Simulation summary

r²SCAN+SOC run on Na2ThP2 (space group P-3m1), +4.5% uniaxial strain along [0001] finished: calculated smallest direct gap = 1.843 eV
rMGGAC run on 2H-SiC (space group P63mc), +0.8% axial strain in the [1-100] direction finished: calculated smallest direct gap = 4.766 eV; vs observed: unstrained SiC (3C, F-43m): smallest direct gap 5.8 eV (X5v-X1c critical point transition, assigned with band calculation, reflectivity)
HSEsol run on CaBiO2Cl (space group Cmcm) finished: calculated smallest direct gap = 4.734 eV
HSE06+D3 run on gallium bromide (GaBr2) (space group C2/m) finished: calculated smallest direct gap = 3.687 eV
HSE12 run on NaGaAs (space group C2/m) finished: calculated smallest direct gap = 1.181 eV
evGW0@r²SCAN run on ordered Cs0.5Li0.5I (space group P4/nmm), -1.5% axial strain in the [001] direction finished: calculated smallest direct gap = 6.431 eV
GW (G₀W₀@r²SCAN) run on NaIrSe2 (space group R3m) finished: calculated smallest direct gap = 1.473 eV
DSH run on Te2Se (space group P63mc), +1% axial strain in the [1-100] direction finished: calculated smallest direct gap = 0.843 eV
B3PW91 run on ordered Hf0.5Zr0.5S2 (space group P-3m1), ε_biax = +2.25% in the (0001) plane, all other strains zero finished: calculated smallest direct gap = 2.650 eV
GW (G₀W₀@r²SCAN) run on zinc rhenium oxide (ZnReO3) (space group R-3), with the lattice vectors of ZnMnO3 finished: calculated smallest direct gap = 0.477 eV
HISS run on KLi2SbS4 (space group I-42m), shear strain of +3% between the [110] and [001] directions finished: calculated smallest direct gap = 3.770 eV
PBEsol run on ordered In0.375Ga0.625N (space group P3m1) finished: calculated smallest direct gap = 0.336 eV
HSE06 run on 4H-ZnS, +0.5% axial strain in the [0001] direction finished: calculated smallest direct gap = 3.283 eV, energy relative to the unstrained cell = 0.330 meV/atom, uniaxial stress, positive in tension = 0.909 GPa; vs observed: unstrained ZnS (4H, P63mc): band gap 3.85 eV
HSE06+D3(BJ) run on ordered WS0.75Se1.25 (space group P3m1), biaxial ε∥ = -2.4%, (0001) plane finished: calculated smallest direct gap = 1.563 eV
revPBE0 run on MgGeSe2 (space group R-3m) finished: calculated smallest direct gap = 2.171 eV
PBEsol run on Al7P4Sb3 (space group R3m) (remark: doubtful: the gap is so narrow that the bands may be crossed or inverted) finished: calculated smallest direct gap = 0.419 eV